dielectric-dependent PBE0 run on a-Ge₀.₈Ba₀.₂O₁.₈ gate dielectric on GaN (remark: a learned potential made the glass) finished: calculated energy gap of the insulator = 6.014 eV
dielectric-dependent PBE0 run on a-Hf₀.₇Sm₀.₃O₁.₈₅ gate dielectric on GaN (remark: a learned potential made the glass; 4f levels left out) finished: calculated energy gap of the insulator = 6.038 eV
dielectric-dependent PBE0 run on a-MgO gate dielectric on InAlAs₂ (remark: a learned potential made the glass; this method failed its lab check) finished: calculated energy gap of the insulator = 5.660 eV
dielectric-dependent PBE0 run on a-Hf₀.₆Be₀.₄O₁.₆ gate dielectric on GaN (remark: a learned potential made the glass) finished: calculated energy gap of the insulator = 6.321 eV
dielectric-dependent PBE0 run on a-Ta₀.₆Si₀.₄O₂.₃ gate dielectric on Si (remark: a learned potential made the glass; this method failed its lab check) finished: calculated energy gap of the insulator = 6.380 eV
dielectric-dependent PBE0 run on a-Y₀.₇Hf₀.₃O₁.₆₅ gate dielectric on InGaAs₂ (remark: a learned potential made the glass; this method failed its lab check) finished: calculated energy gap of the insulator = 5.892 eV
dielectric-dependent PBE0 run on a-Si₀.₈In₀.₂O₁.₉ gate dielectric on GaN (remark: a learned potential made the glass) finished: calculated energy gap of the insulator = 7.092 eV
dielectric-dependent PBE0 run on amorphous Sn0.5Ti0.5O1.45N0.36 on GaN (remark: a learned potential made the glass) finished: calculated energy gap of the insulator = 3.262 eV
dielectric-dependent PBE0 run on a-BeMgO₂ gate dielectric on GaN (remark: a learned potential made the glass) finished: calculated energy gap of the insulator = 6.920 eV
dielectric-dependent PBE0 run on amorphous Ca0.9Sc0.1O1.05 on Si (remark: a learned potential made the glass; this method failed its lab check) finished: calculated energy gap of the insulator = 4.972 eV
dielectric-dependent PBE0 run on a-AlO₁.₀₉N₀.₂₇ gate dielectric on ML WS₂ (remark: a learned potential made the glass; this method failed its lab check) finished: calculated energy gap of the insulator = 5.928 eV
dielectric-dependent PBE0 run on a-MgZnO₂ gate dielectric on Si (remark: a learned potential made the glass; this method failed its lab check) finished: calculated energy gap of the insulator = 4.029 eV